Simulation summary

We ran GFN1-xTB (tight binding) on orthorhombic Al6P5As (Pmm2) and found that its Debye temperature from elastic constants is 452.4 K.